Computed values

trigonal S3Sn2Te [P3m1, trigonal], neutral Va_S defect (site 4 of 6), 48 atoms per supercell by DFT-r2SCAN -> density of states within about 0.4 eV of the Fermi level 0.201 states/eV per atom
tetragonal BaO6SnTi2 [P4mm, tetragonal], N_O defect (site 4 of 4), site fraction 1/24 by DFT-PBEsol -> substitution energy 4.55 eV
CoPt5 [P4/mmm], (101) surface, 10.6 Å film by DFT-HSE06 -> calculated band gap 0.00 eV
CuBS2 [I-42d], Ni substituting for Cu, 1 in 8 by DFT-r2SCAN -> substitution energy 0.25 eV